Calculated properties

Ba2CeZnSe5 (space group Cmc21) by r²SCAN+rVV10 -> electrons per atom (filled shells, Ba 5p) 6.0, band centre from the valence band top (filled shells, Ba 5p) -12.19 eV, electrons per atom (filled shells, Ce 5d) 2.2, electrons per atom (filled shells, Ce 4f) 1.0, band centre from the valence band top (filled shells, Ce 4f) -0.91 eV, electrons per atom (filled shells, Zn 3d) 10
Ni2PaAcSi2 (space group P-3m1, trigonal) by r2SCAN -> electrons per atom (filled shells, Pa 5f) 1.6, band centre from the Fermi level (filled shells, Pa 5f) -1.33 eV, electrons per atom (filled shells, Ni 3d) 8.8, band centre from the Fermi level (filled shells, Ni 3d) -2.10 eV, electrons per atom (filled shells, Si 3p) 2.9, band centre from the Fermi level (filled shells, Si 3p) -2.57 eV
Fe3Na5F14 (space group P21/c, monoclinic) by r²SCAN+U -> electrons per atom (filled shells, Fe 3d) 5.5, band centre from the valence band top (filled shells, Fe 3d) -5.27 eV, electrons per atom (filled shells, F 2p) 5.7, band centre from the valence band top (filled shells, F 2p) -2.32 eV
AlMn6ScGe5 (space group P-6m2, hexagonal) by r2SCAN -> electrons per atom (filled shells, Sc 3d) 1.9, band centre from the Fermi level (filled shells, Sc 3d) -2.12 eV, electrons per atom (filled shells, Mn 3d) 5.8, band centre from the Fermi level (filled shells, Mn 3d) -2.33 eV, electrons per atom (filled shells, Al 3p) 2.2, band centre from the Fermi level (filled shells, Al 3p) -3.79 eV
PdCaAs (space group Pnma, orthorhombic) by r2SCAN -> electrons per atom (filled shells, Pd 4d) 9.4, band centre from the valence band top (filled shells, Pd 4d) -3.12 eV, electrons per atom (filled shells, As 4s) 1.7, band centre from the valence band top (filled shells, As 4s) -11.02 eV, electrons per atom (filled shells, As 4p) 4.3, band centre from the valence band top (filled shells, As 4p) -2.71 eV
C5H3ClN2O2 (space group P21/c, monoclinic) by r²SCAN+rVV10 -> electrons per atom (filled shells, C 2p) 2.6, band centre from the valence band top (filled shells, C 2p) -4.59 eV, electrons per atom (filled shells, H 1s) 0.7, band centre from the valence band top (filled shells, H 1s) -5.18 eV, electrons per atom (filled shells, O 2p) 4.3, band centre from the valence band top (filled shells, O 2p) -3.16 eV
MnMgK2Br6 (space group P21/c, monoclinic) by r²SCAN+U+rVV10 -> electrons per atom (filled shells, K 3p) 6.0, band centre from the valence band top (filled shells, K 3p) -11.86 eV, electrons per atom (filled shells, Mn 3d) 5.2, band centre from the valence band top (filled shells, Mn 3d) -3.01 eV, electrons per atom (filled shells, Br 4p) 5.7, band centre from the valence band top (filled shells, Br 4p) -1.43 eV
La11Fe4Ga9 (space group Cmmm) by r2SCAN -> electrons per atom (filled shells, Ga 4s) 1.2, band centre from the Fermi level (filled shells, Ga 4s) -6.02 eV, electrons per atom (filled shells, Ga 4p) 2.1, band centre from the Fermi level (filled shells, Ga 4p) -1.64 eV
Ga4ZnLa (space group P6/mmm, hexagonal) by r2SCAN -> electrons per atom (filled shells, La 5d) 2.3, band centre from the Fermi level (filled shells, La 5d) -2.31 eV, electrons per atom (filled shells, La 4f) 0.2, band centre from the Fermi level (filled shells, La 4f) -1.52 eV, electrons per atom (filled shells, Zn 3d) 10, band centre from the Fermi level (filled shells, Zn 3d) -7.53 eV
BaMn2O8 (space group Fddd, orthorhombic) by r2SCAN -> electrons per atom (filled shells, Ba 5p) 5.9, band centre from the valence band top (filled shells, Ba 5p) -10.84 eV, electrons per atom (filled shells, Mn 3d) 4.9, band centre from the valence band top (filled shells, Mn 3d) -2.87 eV, electrons per atom (filled shells, O 2p) 4.5, band centre from the valence band top (filled shells, O 2p) -3.43 eV
Ti5Co6In (space group Cmmm) by r2SCAN -> electrons per atom (filled shells, Ti 3d) 2.9, band centre from the Fermi level (filled shells, Ti 3d) -2.30 eV, electrons per atom (filled shells, Co 3d) 7.8, band centre from the Fermi level (filled shells, Co 3d) -2.43 eV, electrons per atom (filled shells, In 5s) 1.2, band centre from the Fermi level (filled shells, In 5s) -6.91 eV
C9H5O5Re (space group P-1, triclinic) by r²SCAN+rVV10 -> electrons per atom (filled shells, Re 5d) 5.7, band centre from the valence band top (filled shells, Re 5d) -2.11 eV, electrons per atom (filled shells, H 1s) 0.6, band centre from the valence band top (filled shells, H 1s) -6.58 eV, electrons per atom (filled shells, C 2p) 2.5, band centre from the valence band top (filled shells, C 2p) -5.10 eV
ThPd3Rb2S6 (space group Fmmm, orthorhombic) by r²SCAN+rVV10 -> electrons per atom (filled shells, Rb 4p) 6.0, band centre from the valence band top (filled shells, Rb 4p) -10.33 eV, electrons per atom (filled shells, Pd 4d) 8.9, band centre from the valence band top (filled shells, Pd 4d) -2.52 eV, electrons per atom (filled shells, Th 6d) 2.4, electrons per atom (filled shells, Th 5f) 0.6
Al3Ni12Zr (space group P4/mmm, tetragonal) by r2SCAN -> electrons per atom (filled shells, Zr 4d) 3.3, band centre from the Fermi level (filled shells, Zr 4d) -3.18 eV, electrons per atom (filled shells, Ni 3d) 8.9, band centre from the Fermi level (filled shells, Ni 3d) -2.04 eV, electrons per atom (filled shells, Al 3p) 2.4, band centre from the Fermi level (filled shells, Al 3p) -4.32 eV
PaTl3I2Cl6 (space group C2/m, monoclinic) by r²SCAN+rVV10 -> electrons per atom (filled shells, I 5p) 5.3, band centre from the valence band top (filled shells, I 5p) -0.86 eV, electrons per atom (filled shells, Cl 3p) 5.2, band centre from the valence band top (filled shells, Cl 3p) -3.45 eV
Rh3InC (space group Pm-3m) by r2SCAN -> electrons per atom (filled shells, C 2p) 3.1, band centre from the Fermi level (filled shells, C 2p) -6.13 eV